HgSnS (P3m1) by r2SCAN -> lattice parameter a 4.105 Å, crystallographic density D_x 7.104 g/cm³, nearest-neighbor distance averaged over all atoms 2.856 Å, shortest nearest-neighbor distance 2.700 Å
ZrTi2SnS8 (P2/m), neutral tin-on-titanium antisite (Sn(Ti)) (site 2 of 2), supercell of 24 atoms by rVV10 -> D(E) averaged from about 0.4 eV below to about 0.4 eV above E_F 0.194 states/eV per atom
Fe2Co2Ni3Au5 (Cm) by EAM (force field) -> v_t (polycrystal) 1.617 km/s, θ_D from the mean sound velocity 227.6 K
MnN (manganese mononitride) (Fm-3m), chlorine substitutional on nitrogen (Cl(N)), 1 of 16 replaced by PBEsol (remark: not the ground state) -> D(E) averaged from about 0.4 eV below to about 0.4 eV above E_F 0.687 states/eV per atom, electron spin polarization in an energy window around E_F -6.13 %, total spin magnetic moment of the cell 42.48 μ_B, largest atomic spin magnetic moment 2.615 μ_B
In8TeS2Se5 (Pm), sheet, number of layers: 2 by HSE06+D3 -> calculated energy band gap 1.83 eV
L12 YTl3 (111) surface, film 8.1 angstroms in thickness by r2SCAN -> workfunction 3.79 eV
CsRbPdSe2 (100) surface (Imm2), film 3.8 angstroms in thickness by rev-vdW-DF2 -> calculated E_g (direct) 0.267 eV
La2RuN3 (Immm), neutral missing nitrogen atom (v(N)) (next to 2 Ru), 30-atom host supercell, chemical potentials taken from the elemental phases by PET-OMAD-S (machine-learned potential) -> energy of formation 0.07 eV
Zr6PdIn (100) surface (I4/mmm), film 6.6 angstroms in thickness by HSE12s -> calculated energy band gap 0.00 eV
MoN (P3m1), Co substituting for Mo, 1 in 18 by HSE06 (remark: doubtful: it includes the strain energy of another functional's geometry) -> energy of substitution 0.54 eV
CuBi, Ge substituting for Bi (11-fold site) in a sheet, 1 in 16 by r2SCAN (remark: doubtful) -> workfunction 3.88 eV
ScAlTa2O8 (Cmmm), (100) surface, 9.7 Å film by PBEsol -> CBM depth below vacuum 6.09 eV
Lu2Ir2O7 (Fd-3m), neutral missing oxygen atom (v(O)) (next to 2 Ir), supercell of 44 atoms by r2SCAN+rVV10 -> D(E) averaged from about 0.4 eV below to about 0.4 eV above E_F 0.468 states/eV per atom
SrCaSb (I4/mmm), Pb substituting for Sb, 1 in 10 by vdW-DF-cx -> total spin magnetic moment of the cell 1.001 μ_B, largest atomic spin magnetic moment 0.026 μ_B
K3BAs2 (C2/c), sulfur substitutional on arsenic (S(As)), 1 of 8 replaced by PBEsol -> energy of substitution -0.47 eV
SrNbIr (P4/nmm), zirconium substitutional on niobium (Zr(Nb)), 1 of 8 replaced by PET-OMat-S (machine-learned potential) -> energy of substitution -0.60 eV
GdTaO4 (P2/c), Co substituting for Ta, 1 in 4 by PBEsol -> energy of substitution 9.10 eV
LaNi2In (10-10) surface (P63/mmc), film 11.5 angstroms in thickness by GAM (remark: doubtful: it includes the strain energy of another functional's geometry) -> specific surface energy 1.30 J m⁻²
Sr2GdO4 (100) surface (Pbam), film 15.3 angstroms in thickness by HSE06 (remark: doubtful: it includes the strain energy of another functional's geometry) -> specific surface energy 1.26 J m⁻²
SrCuNiP2 (I-4m2), (100) surface, 12.0 Å film by rMS-RPBEl -> D(E) averaged from about 0.2 eV below to about 0.2 eV above E_F 0.378 states/eV per atom
V2Ru3Ge2 (11-20) surface (R3m), film 6.2 angstroms in thickness by PBEsol -> specific surface energy 2.30 J m⁻²
RbHgSbSe3 (001) surface (P21/c), film 8.4 angstroms in thickness by PBEsol+D3 (remark: doubtful: it includes the strain energy of another functional's geometry) -> specific surface energy 0.46 J m⁻²
Fe4Co8InGa3 (Pm-3m) by PET-OMat-S (machine-learned potential) -> compression modulus 181 GPa
MgPt2Ga (P4/mmm), silver substitutional on platinum (Ag(Pt)), 1 of 16 replaced by mBEEF -> D(E) averaged from about 0.4 eV below to about 0.4 eV above E_F 0.280 states/eV per atom
HfNi9Si2 (P4/mmm) by r2SCAN -> D(E) averaged from about 0.4 eV below to about 0.4 eV above E_F 0.555 states/eV per atom
GeO2 (I-42d), neutral O vacancy, 24-atom cell, Ge-rich by r2SCAN -> energy of formation 0.52 eV
CdScTa (Fmm2) by r2SCAN (remark: doubtful: the average over energy may be far from the value at the Fermi level itself, and can even change the other way) -> D(E) averaged from about 0.4 eV below to about 0.4 eV above E_F 0.607 states/eV per atom
La2Ir (10-10) surface (P-3m1), film 10.9 angstroms in thickness by PBEsol -> workfunction 2.60 eV
FeSbSe (P21/c) by HSE06 -> lattice parameter a 6.145 Å, lattice constant b 6.098 Å, unit-cell edge length c 6.151 Å, crystallographic density D_x 8.081 g/cm³, nearest-neighbor distance averaged over all atoms 2.386 Å, β (conventional cell) 113.8 degrees [experiment: density = 7.65 g/cm³ (arsenopyrite type, 298 K, X-ray density)]
Fe4Ir (110) surface (I4/m), film 13.7 angstroms in thickness by r2SCAN -> D(E) averaged from about 0.2 eV below to about 0.2 eV above E_F 0.598 states/eV per atom, electron spin polarization in an energy window around E_F -30.49 %, largest atomic spin magnetic moment 3.195 μ_B
HfTiN2 (P-3m1), (10-10) surface, 8.9 Å film by LDA -> workfunction 3.76 eV
Co2Ni3Cu (P-3m1) by PBEsol -> mean atomic volume 10.5 Å³ per atom